First-principles data

Calculations on IrAl(110) (CsCl structure type) covered by a thin melt-quenched SiO2 overlayer (overlayer of 38 atoms/nm², configurational average (n = 2), 101 Å² surface supercell) with r2SCAN (remark: not checked against measurements; a learned potential made the layer; a wider cell would probably scatter more) yield a fraction of reflected electrons that keep their in-plane wavevector of 0.79 and a fraction of electrons reflected into another band of 0.12. Calculations on C2H6(ads) on TiN(100) with N/Ti termination with detailed balance with unit sticking on rev-vdW-DF2 (remark: this method missed its lab check on binding energies) yield a log10 of the desorption rate constant in s⁻¹ (200 °C) of 12.0, a log10 of the desorption rate constant in s⁻¹ (300 °C) of 12.3 and a log10 of the desorption rate constant in s⁻¹ (400 °C) of 12.5.